Computed values

When a surface Mo atom (bonded to 2 O and 10 Mo, and to I of the adsorbate; 1.1 Å below the adsorbate-free surface's top heavy atom) beside intact adsorbed EtI on O(2×1)/Mo(110) with threefold-hollow adsorption at θ_O = 0.5 (coverage 0.89 per nm²) is calculated with r²SCAN ΔSCF on r²SCAN+rVV10 geometries (remark: its lab check passed, but had no case like this), the Mo 3d5/2 binding energy (referenced to the Fermi level, calibrated to one measured line) is 228.32 eV, the XPS chemical shift of Mo 3d5/2 from the substrate component is 0.43 eV, the Mo 3d5/2 initial-state shift vs. the substrate line is 0.51 eV and the final-state contribution to the Mo 3d5/2 core-level shift relative to the substrate peak is -0.08 eV.